Simulation summary

Formula  Symmetry  Case  Functional  Remark  Result
CaCuAs  P6_3/mmc, hexagonal  germanium atom occupying an arsenic lattice site (Ge_As)  r²SCAN with HSE06 band edges  -  transition level above valence band (0/-1) 0.01 eV; transition level below conduction band (0/-1) 0.51 eV
GaPoBr  P2_1/c, monoclinic  zinc atom occupying a gallium lattice site (Zn_Ga)  r²SCAN+rVV10 with HSE06 band edges  further charges may be stable  zero phonon line (electron capture at charge 0) 1.49 eV; relaxation energy (electron capture at charge 0) 0.90 eV; mean phonon energy (electron capture at charge 0) 10 meV; lower bound on the Huang Rhys factor (electron capture at charge 0) 85.5; classical barrier to nonradiative capture (electron capture at charge 0) 0.10 eV; emission peak if radiative (electron capture at charge 0) 0.59 eV
CuTi(PO4)2(010) slab  P2_1/m, monoclinic  outermost layer O, subsurface O and CuTiP2O4, from the bulk band edges  DFT (r2SCAN)  -  electron affinity 6.2 eV
Heusler Co2TiSi(100) slab  -  outermost layer 2 Co, subsurface TiSi  DFT (r2SCAN)  -  work function 4.1 eV
ordered ZnSe0.75S0.25  R3m, rhombohedral  fluorine atom occupying a selenium lattice site (F_Se), Wyckoff position 3a (0, 0, 0.81)  r²SCAN with HSE06 band edges  -  transition level above valence band (+1/-1) 1.90 eV; transition level below conduction band (+1/-1) 0.57 eV
ordered Zr0.5Ti0.5S2  C2/m, monoclinic  titanium monovacancy (V_Ti)  r²SCAN+rVV10 with HSE06 band edges  further charges may be stable  transition level above valence band (+2/0) 0.41 eV; transition level below conduction band (+2/0) 0.71 eV; transition level above valence band (0/-2) 0.68 eV; transition level below conduction band (0/-2) 0.44 eV; transition level above valence band (-2/-4) 0.78 eV; transition level below conduction band (-2/-4) 0.34 eV
CuAu-I ordered In0.5Ga0.5As  P-4m2, tetragonal  sulfur–hydrogen complex (S_As–H_i), ordered alloy  DFT (r2SCAN)  -  binding energy (positive if they attract) (S_As(+1) + H_i(+1) → S_As–H_i(+2)) -0.32 eV
Cu2Al2Te3S  C2  S vacancy, in the growth that favours it most  r²SCAN+rVV10 with HSE06 band edges  -  formation energy with Fermi level in mid gap 2.02 eV